r2SCAN predicts that tetragonal ordered Mg0.5Zn0.5O in P4/mmm has a compression modulus of 180 GPa.
r2SCAN gives Hf9Ta7N24 in Pm a compression modulus of 283 GPa.
r2SCAN predicts that tetragonal SrCuMgGaSe4 in I-4 has a compression modulus of 46 GPa.
PBEsol gives triclinic Mg2RhSb3O10(OH)2 in P-1 a compression modulus of 79 GPa.
r2SCAN gives trigonal KTa6Se8 in P-3 a compression modulus of 89 GPa.
r2SCAN+U predicts that MgNi4O8 in R-3m has a compression modulus of 118 GPa.
r2SCAN predicts that cubic Ta3WNi2N in Fd-3m has a compression modulus of 283 GPa.
r2SCAN gives W8ReAl2Si6 in I4mm a compression modulus of 251 GPa.
r2SCAN+rVV10 gives monoclinic Rb4P2S6 in P21/c a compression modulus of 17 GPa.
r2SCAN predicts that orthorhombic Y3Pd5 in Cmcm has a compression modulus of 107 GPa.
r2SCAN gives cubic ScMgCu4 in F-43m a compression modulus of 114 GPa.
r2SCAN gives Rh2GeAs in Pmn21 a compression modulus of 178 GPa.
r2SCAN predicts that Ba3Ca2Si2N6 in C2/c has a compression modulus of 83 GPa.
r2SCAN predicts that tetragonal PbCe8Cu2O20 in I41/a has a compression modulus of 157 GPa.
r2SCAN gives cubic GaAlW3O12 in P213 a compression modulus of 70 GPa.
r2SCAN predicts that triclinic Lu11Y11Ag2O36 in P1 has a compression modulus of 145 GPa.
r2SCAN gives hexagonal Mo3Co2Si3 in P63/mcm a compression modulus of 231 GPa.
r2SCAN gives Cs2La2ThTi2O10 in I4/mmm a compression modulus of 71 GPa.
r2SCAN gives Ti4Os5Ge in P21/m a compression modulus of 268 GPa.
r2SCAN gives Mo6Ni3GaN2 in P21 a compression modulus of 278 GPa.
r2SCAN predicts that LuMg2 in P4/nmm has a compression modulus of 44 GPa.
r2SCAN+D3 predicts that trigonal Rh2Pt3Bi2Sb4 in P-3m1 has a compression modulus of 99 GPa.
r2SCAN gives Ga4Nb3O14 in P-1 a compression modulus of 159 GPa.
PBEsol gives NaLiHfZr3N6 in P3112 a compression modulus of 180 GPa.